Calculated properties

r2SCAN with spin–orbit coupling predicts that free carriers (electrons) in C18H15AgN4O4 in No. 2 (remark: The electrons are so heavy that they may hop rather than move in bands, which the calculation assumes) has a highest power factor over relaxation time (300 K) of 4.9 ×10¹⁰ W/(m K² s), a highest power factor over relaxation time (600 K) of 4.2 ×10¹⁰ W/(m K² s) and a highest power factor over relaxation time (900 K) of 4.8 ×10¹⁰ W/(m K² s). HSE06 with spin–orbit coupling predicts that electrons in ZrTe3 in P21/m has a Seebeck coefficient at 600 K (doping 1e+18 per cm³) of -40 μV/K, a Seebeck coefficient at 600 K (doping 1e+19 per cm³) of -40 μV/K, a Seebeck coefficient at 600 K (doping 1e+20 per cm³) of -38 μV/K and a Seebeck coefficient at 600 K (doping 1e+21 per cm³) of -21 μV/K. HSE06 with spin–orbit coupling predicts that mobile holes (h⁺) in Sc2Te3 in No. 163 has a Seebeck coefficient at 600 K (doping 1e+18 per cm³) of 408 μV/K, a Seebeck coefficient at 600 K (doping 1e+19 per cm³) of 256 μV/K and a Seebeck coefficient at 600 K (doping 1e+20 per cm³) of 103 μV/K. r2SCAN and r2SCAN+rVV10 predicts that Cs2HgI4 in P21/m has an electronic permittivity of 3.58, a refractive index of 1.89, a birefringence of 0.074, a reflectance below the gap of 0.095, an electronic polarisability of 36.5 Å³ per formula unit and a highest polar longitudinal frequency of 143 cm-1.